DFT-HSE06 predicts that AlRhIrTi (space group I-4m2, no. 119) has a formation energy from the elements of -1.2 eV per atom.
SCAN gives CsRbV2N4 (space group F-43m) a formation energy from the elements of -1.0 eV per atom.
DFT (LDA) gives W3N (space group P6_322, no. 182) a formation energy from the elements of -0.3 eV per atom.
DFT (LDA) predicts that BiKS2 (space group P-3m1, no. 164) has a formation energy from the elements of -0.9 eV per atom.
PBEsol+D3(BJ) gives AlZn2Ag3 (space group Cmmm, no. 65) (remark: doubtful: it includes the strain energy of another functional's geometry) a formation energy from the elements of -0.1 eV per atom.
RPA@r2SCAN gives ScLiZnAl (space group F-43m) a formation energy from the elements of -0.3 eV per atom.
MS-PBEl gives HfZr2N (space group P6_3/mmc, no. 194) a formation energy from the elements of -0.8 eV per atom.
MS0 predicts that Si2CN4 (space group Aea2, no. 41) has a formation energy from the elements of -0.7 eV per atom.
DFT-r2SCAN gives GaAuHf (space group F-43m, no. 216) a formation energy from the elements of -0.6 eV per atom.
PET-OMat-S (machine-learned potential) gives Al4InSb4As (space group R3m, no. 160) a formation energy from the elements of -0.2 eV per atom.
DFT-HSE06 gives VNO (space group I41md) (remark: doubtful: it includes the strain energy of another functional's geometry) a formation energy from the elements of -1.4 eV per atom.
DFT (LDA) gives Sc3TiRh2 (space group P4mm) a formation energy from the elements of -0.6 eV per atom.
PET-MAD-S 1.6 (machine-learned potential) predicts that Ag2Mo (space group R-3m, no. 166) has a formation energy from the elements of 0.5 eV per atom.
rev-vdW-DF2 gives TiSn2Se6 (space group C2/m, no. 12) a formation energy from the elements of -0.5 eV per atom.
r2SCAN+D3(BJ) predicts that Hf2ZrS2Se4 (space group P3m1, no. 156) has a formation energy from the elements of -1.7 eV per atom.
DFT-r2SCAN gives Zn4TeS3 (space group Pm, no. 6) (remark: doubtful: it includes the strain energy of another functional's geometry) a formation energy from the elements of -0.8 eV per atom.
DFT (LDA) predicts that Sn2ZnCoO6 (space group R3, no. 146) (remark: doubtful: it includes the strain energy of another functional's geometry) has a formation energy from the elements of -1.5 eV per atom.
r2SCAN+D3(BJ) predicts that CdSbI (space group P2_1/m, no. 11) has a formation energy from the elements of -0.5 eV per atom.
RPA@r2SCAN gives MgBaS2O8 (space group R-3, no. 148) a formation energy from the elements of -2.3 eV per atom.
SevenNet-0 (machine-learned potential) predicts that W2Cr3V (space group Amm2, no. 38) has a formation energy from the elements of -0.1 eV per atom.
DFT (LDA) gives rock-salt PbS (remark: doubtful: it includes the strain energy of another functional's geometry) a formation energy from the elements of -0.6 eV per atom. As measured, PbS (Fm-3m) has a formation enthalpy of -100 kJ/mol, or -0.518 eV/atom (298 K).
vdW-DF2 gives PbBa4Te5 (space group I4/mmm, no. 139) a formation energy from the elements of -1.6 eV per atom.
PET-OMat-S (machine-learned potential) gives Al2NiMo (space group P4mm, no. 99) a formation energy from the elements of -0.2 eV per atom.
MACE-MPA-0 (machine-learned potential) predicts that HgMn4SeTe4 (space group I-4, no. 82) (remark: not the ground state) has a formation energy from the elements of -0.2 eV per atom.